When VIr7 in P-6m2, hexagonal is calculated with HSE06, the calculated band gap is 0.0 eV.
When Si9C7 in P3m1, trigonal (at 8 GPa) is calculated with rev-vdW-DF2, the volume is 11 Å³ per atom.
When Ta4Mo3Ir in Pmmm (+1.6% biaxial strain in the (001) plane) is calculated with r2SCAN, the longest distance from Ta to its first shell of neighbours is 2.824 Å and the strain normal to the (001) plane is -1.571 %.
When In2Ga4AsPSb4 in Cm, monoclinic (on the lattice of In2Al4AsPSb4) is calculated with PBEsol, the density of states within about 0.4 eV of the Fermi level is 0.111 states/eV per atom.
When C12H7NO3 in P-1 (at 3 GPa) is calculated with HSE06+D3, the longest distance from C to its first shell of neighbours is 1.437 Å and the change in volume is -14.06 %.
When KScSeTe in R3m, rhombohedral is calculated with MN12-SX, the calculated smallest direct gap is 2.485 eV.
We ran MACE-MPA-0 (machine-learned potential) on CaMg2Hf9N3 in P-3m1, trigonal and found that its formation energy is -0.6 eV per atom.
When Mg3Hg2Se2Te3 in Imm2 is calculated with MACE-MPA-0 (machine-learned potential), the formation energy is -0.6 eV per atom.
When IF5 in Cmc21, orthorhombic (at 2 GPa) is calculated with evGW0@PBEsol, the calculated smallest direct gap is 8.697 eV.
When Hg3STe2 in Imm2, orthorhombic is calculated with PET-OMAD-S (machine-learned potential), the formation energy is -0.1 eV per atom.
We ran HSE12s on Zr2S in P63/mmc, hexagonal (at 2.5 GPa) and found that its density of states within about 0.2 eV of the Fermi level is 0.322 states/eV per atom.
We ran CHGNet 0.3.0 (machine-learned potential) on LaAu2Li2 in I4/mmm, tetragonal (-0.8% biaxial strain in the (001) plane) and found that its volume is 21 Å³ per atom.
We ran rVV10 on CO2 in Fm-3m and found that its density of states within about 0.4 eV of the Fermi level is 0.800 states/eV per atom and its energy relative to the R-3c structure is 3539 meV/atom.
When CoIr4Zn in P4/mmm, tetragonal (on the lattice of CoPt4Zn) is calculated with HSE06, the calculated band gap is 0.0 eV.
We ran GW (G0W0@LDA) on SrPbTeO6 in P312 (on the lattice of SrSnTeO6) and found that its calculated smallest direct gap is 4.155 eV.
When ScAg2O4 in I41/a, tetragonal (+2% biaxial strain in the (001) plane) is calculated with r2SCAN, the strain normal to the (001) plane is -1.616 %.